Computed values

Calculations on a 3-layer stack of α-In2Se3-type Ga2Se3 (fourfold side up) in AcBbA BaCcB CbAaC stacking (stacking order: bottom → top, anions: uppercase) with rev-vdW-DF2 with spin-orbit coupling (remark: not checked against measurements; rough, as the gap is nearly or fully closed) yield a contribution of layer 2 from the bottom to the conduction band minimum of 0.00 % and a contribution of layer 3 from the bottom to the conduction band minimum of 0.00 %.